First-principles data

[detailed balance with unit sticking on r2SCAN+rVV10//rev-vdW-DF2] adsorption system SiH3OC(CH3)(CHC(CH3)(O)) on iridium (100) (remark: the same calculation in rev-vdW-DF2 missed its lab check on binding energies; a lower, chelated state may have been missed): log10 k_des (s⁻¹) at 200 °C = -7.3, log10 k_des (s⁻¹) at 300 °C = -2.6, log10 k_des (s⁻¹) at 400 °C = 0.6
[harmonic transition-state theory on RPBE//rev-vdW-DF2] dissociation of adsorbed SiH2I2 into adsorbed SiH2I and I on the Cl-covered, Si-terminated NiSi2(111) surface (7.8 Cl nm⁻²), supercell area of 1.15 nm² (remark: the barrier may be too high, as the path starts above the reactants' lowest state; the surface itself rearranges; the layer rearranges into a higher form than its reference, and a lower one may exist): log10 of the reactive sticking coefficient at 300 °C, neglecting site blocking by the layer = -44.0
[GGA-PBEsol] Ni [Fm-3m], free-standing (110) slab, 0.49 nm thick,, 4-atomic-layer film with current flowing along [001] at 300 K (remark: not checked against measurements): ballistic-limit G/W (chemical potential shift Δμ = -0.2 eV) = 8.88 G₀/nm, ballistic-limit G/W (chemical potential shift Δμ = -0.1 eV) = 8.52 G₀/nm, ballistic-limit G/W (chemical potential shift Δμ = +0.1 eV) = 9.67 G₀/nm, ballistic-limit G/W (chemical potential shift Δμ = +0.2 eV) = 9.59 G₀/nm
[transition-state theory on r2SCAN+rVV10] Pb adatom on Nb(110) (remark: this method missed its lab check on barriers; only a scale, as the barrier is under 3 kT): surface-diffusion hop rate per path, lowest-barrier direction, 400 °C = 4.4e+10 s⁻¹
[GGA-PBEsol] Ru [P63/mmc], randomly placed Zr atoms on Ru sites, 12.0 per 100 lattice sites: typical Zr–Zr nearest-neighbor distance = 2.88 Å, typical interatomic distance from zirconium to the closest ruthenium atom = 2.64 Å, typical Ru–Ru nearest-neighbor distance = 2.60 Å
[harmonic transition-state theory on RPBE//rev-vdW-DF2] the reaction Rh(EtCp)(chd)* → Rh(cyclo[CH2CHCHCHCHCH])(EtCp)* + H* on Rh(111) precovered with 7.6 O per nm², 1.57 nm² cell, chd: 1,3-cyclohexadiene (remark: the layer has a lower arrangement that the search missed; counts from the reactant's rearranged layer; the top may be too high, as its layer is in a higher form than the reactant's; the search may have missed a lower arrangement of the layer; any barrier to entering the layer is left out; may be too fast, as any rise to the separated fragments isn't counted): log10 of the reactive sticking coefficient at 300 °C, neglecting site blocking by the layer = -9.2
[RPBE//rev-vdW-DF2] an adlayer of atomic H on Al/Cu-terminated η2-CuAl(001) (axes b < c < a), 1.23 nm² cell (remark: not checked against measurements; the surface itself rearranges): E_form per adsorbate (mean, 12.2 nm⁻², H2(g) reference) = 0.12 eV, E_form per adsorbate (mean, 14.6 nm⁻², H2(g) reference) = 0.12 eV, E_form per adsorbate (mean, 16.2 nm⁻², H2(g) reference) = 0.14 eV, E_form per adsorbate (mean, 20.3 nm⁻², H2(g) reference) = 0.19 eV
[BEEF-vdW on rev-vdW-DF2 geometries] 4H-SiC(0001) surface with 1 ML OH (one per outermost Si atom), ordered monolayer of the aminosilane C8H21NSi (O-H* + R-SiMe2(NMe2) → O-SiMe2R* + HNMe2, R = butyl) (remark: this kind of calculation missed its lab check; on the hexagonally stacked one of this polytype's two terraces; at one density or more, the reference surface relaxed to a lower form): packing density with the lowest energy per molecule among 2.04, 2.44 and 3.05 = 2.04 molecules/nm²
[r2SCAN+rVV10] trifluoroacetylacetone (enol) adsorbed on bare monoclinic ZrO2(-111), molecular adsorption, coverage 0.75 nm⁻² (remark: at best metastable, as a reacted form is lower in r2SCAN+rVV10): Bader net charge on the adsorbed molecule or its fragments = -0.15 e, adsorption-induced change in vacuum level, ΔE_vac = 0.13 eV
[binary-encounter-Bethe (BEB) theory on Hartree-Fock orbitals with an ωB97M-V threshold] gaseous Ge(OH)(iPr-amd), name: (N,N'-diisopropylacetamidinato)(hydroxo)germanium (remark: not checked against measurements): electron energy at which the ionization cross section peaks = 76 eV
[transition-state theory on RPBE//r2SCAN+rVV10] bare Cu(100), reaction NH3 → NH2* + H* (dissociative adsorption), 1.01 nm² cell (remark: r2SCAN+rVV10 missed its lab check on barriers): log10(rate/s⁻¹) per free site from the gas at 1 Torr, 100 °C = -13.5, log10(rate/s⁻¹) per free site from the gas at 1 Torr, 200 °C = -10.2, log10(rate/s⁻¹) per free site from the gas at 1 Torr, 300 °C = -8.0, log10(rate/s⁻¹) per free site from the gas at 1 Torr, 400 °C = -6.4, lg(k/s⁻¹), adsorbed state → TS, at 100 °C = -6.8, lg(k/s⁻¹), adsorbed state → TS, at 200 °C = -2.8
[ωB97M-V//r2SCAN+rVV10] NiCl2(10-14) with one added NiCl2 unit, reaction Ni* + 2 Cl* + 2 PEt3(g) → NiCl2(PEt3)2(g) at the added Ni atom (originally bonded to 4 Cl), 1.44 nm² cell (remark: not checked against measurements; another spin state is close in energy): overall reaction energy, normalized per atom removed = -1.63 eV
[HISS] sapphire (Al2O3), Ag in an interstitial position, spin magnetic moments of 1 and 0 μB in charge states +2 and +1, respectively (remark: the same atoms are lower as another defect; such barriers missed their lab check, and real ones can be far lower): Marcus barrier for valence-band hole capture by the +1 charge state = 0.18 eV
[LAK on r2SCAN geometries] gallium zinc oxide (amorphous, 1 Ga per 5 Zn), Zn atom (neighbours O at 1.86, 1.90 and 1.99 Å; nearest metal Zn at 2.85 Å; 2.22 Å from the defect) at an O vacancy (charge +2; the missing O was bonded to 1 Ga and 3 Zn; nearest metals Zn at 2.2 Å, Zn at 2.4 Å, Zn at 2.8 Å, Ga at 2.9 Å and Ga at 3.1 Å) (remark: such values missed their lab check; a learned potential made the glass; includes a lasting rearrangement of the glass): ⁶⁷Zn quadrupolar coupling constant C_Q = 48.5 MHz, quadrupolar asymmetry = 0.62
[HSE06] Ge, complex of F in an interstitial position and a single vacancy, at the measured lattice, charge 0, spin 1/2, about Cs symmetry, nucleus: Ge with 3 Ge at 2.43 to 2.46 Å and 1 F at 2.80 Å, with the most spin (remark: sensitive to the k-mesh; the isotropic part lacks core polarization): ⁷³Ge principal hyperfine coupling constant of smallest magnitude = -170 MHz, ⁷³Ge principal hyperfine coupling constant of intermediate magnitude = -171 MHz, principal component of A(⁷³Ge) with the largest absolute value = -239 MHz
[DD-RSH-CAM] orthorhombic Sb2Se3, substitutional Ti impurity at the Sb site, at the 4c position, 5 × Se at ⟨d⟩ = 2.84 Å (remark: a lower state may be missing; this method missed its lab check on levels): no-phonon line energy for electron trapping by the defect in charge state +1 = 0.74 eV, Franck–Condon shift for electron capture at charge +1 = 0.36 eV, mean phonon energy ħω for electron capture at q = +1 = 24 meV, S (Huang–Rhys, lower bound) for e⁻ capture at q = +1 = 15.4, classical ΔE_b for nonradiative electron capture at charge +1 = 0.10 eV, emission peak energy for radiative electron capture in charge state +1 = 0.38 eV
[r²SCAN] Nb at the coincidence interface of Rh(111) with Ti-terminated TiN(111), substituting on the most compressed Rh site, one solute atom per 1.00 nm², matched at 16:13 surface cells, rotated by 13.9°, TiN strained by -0.4% and -0.4% (remark: not checked against measurements; an idealized interface, with no sites tried inside the TiN): dopant or impurity segregation energy, bulk Rh substitutional site as zero (negative if trapped) = 0.33 eV
[optB86b-vdW on r2SCAN geometries] IrO2 [P42/mnm], Ga_{i} migration (remark: not checked against measurements): energy barrier for migration parallel to [001] = 0.27 eV, migration barrier in all three dimensions = 1.64 eV, solution energy at the highest saddle point, relative to bulk Ga = 2.59 eV
[r2SCAN+rVV10] OH-terminated α-cristobalite SiO2(101) with 4.9 single Si-OH groups per nm², band of the Si-O stretch of OH bonded to Si (mixed with the bend of OH bonded to Si; motion of the slab's own bonds; the higher in wavenumber of 2 such; one mode per cell) at the reacting site before the step O-MoOCl3* + H2S → O-MoOCl2(SH)* + HCl (earlier: MoOCl4 binds at O-H and loses Cl as HCl), 1.6 nm² surface cell: average length of the stretching bonds = 1.633 Å, Cartesian spring constant between the bonded atoms along the internuclear axis = 25.4 eV/Å², participation of the named motion in the band = 48 %
[LAK on r2SCAN geometries] amorphous InGaZnO4 of low density (5.24 g/cm³), O atom (bonded to 2 Ga and 1 Zn; 3.48 Å from the defect) at an O vacancy (charge +2; the missing O was bonded to 1 In, 1 Ga and 1 Zn; nearest metals Zn at 1.8 Å, In at 2.3 Å, Ga at 2.5 Å, Ga at 3.5 Å and In at 4.0 Å) (remark: such values missed their lab check; a learned potential made the glass; includes a lasting rearrangement of the glass): C_Q (e²qQ/h) of ¹⁷O = 4.95 MHz
[r2SCAN+rVV10] AsH3 adsorbed on bare InP(110), coverage 0.68 per nm², intact: Bader net charge on the adsorbed molecule or its fragments = 0.11 e, adsorption-induced change in vacuum level, ΔE_vac = -0.44 eV
[r2SCAN molecular dynamics] pristine TiN(100) after an uptake of 8.4 O atoms nm⁻², recoil ejection of O from the surface, outermost O atom with 2 O-Ti bonds to the surface, 11.04 eV recoil along the outward surface normal, 0.71 nm² cell, 0 K, single trajectory: peak restoring force on O = 5.47 eV/Å, O rise at F_max = 1.16 Å, off-normal flight angle at the point of O escape = 28 degrees, surface-parallel component of the O kinetic energy at escape = 0.40 eV, E_kin of the slab at the instant the ejected O clears the surface = 1.00 eV, maximum substrate atom displacement at the moment of O escape = 0.48 Å
[HSE06] monoclinic HfO2, complex of a substitutional Sc impurity at the Hf site and a substitutional N impurity at the O site, ground-state configuration in each charge state (remark: the spin is unsure; the supercell may bias an open shell's anisotropy; not checked against measurements): ε(+2/+1) − E_VBM at ΔV/V = -1.5% (hydrostatic) = 1.670 eV, ε(+2/+1) − E_VBM at ΔV/V = +1.5% (hydrostatic) = 1.682 eV, Fermi level above E_V at which the stable charge state changes between +2 and +1, with -2% biaxial strain in the (001) plane = 1.715 eV, Fermi level above E_V at which the stable charge state changes between +2 and +1, with +2% biaxial strain in the (001) plane = 1.706 eV, ε(+2/+1) − E_VBM under [100] uniaxial stress at -1% strain = 1.666 eV, ε(+2/+1) − E_VBM under [100] uniaxial stress at +1% strain = 1.664 eV
[transition-state theory with Eckart tunneling on PW6B95-D3(BJ)//ωB97X-D3(BJ)] gas-phase ligand exchange Co(acac)2 + AlH(CH3)2 → CoH(acac) + Al(acac)(CH3)2, acac: acetylacetonate (remark: not checked against measurements; in ωB97M-V at 300 °C it's limited by collisions, so only an upper bound; overstated, as the saddle lies below the reactants): log10 of the bimolecular rate constant in cm³/(molecule·s) at 100 °C (high-pressure limit) = -9.5, log10 of the bimolecular rate constant in cm³/(molecule·s) at 200 °C (high-pressure limit) = -9.4, log10 of the bimolecular rate constant in cm³/(molecule·s) at 300 °C (high-pressure limit) = -9.4, log10 of the bimolecular rate constant in cm³/(molecule·s) at 400 °C (high-pressure limit) = -9.5